{"formula": "orthorhombic W₅NbTa₂", "sg": "#38", "xc": "SOGGA", "volume [Å³/atom]": 16.2}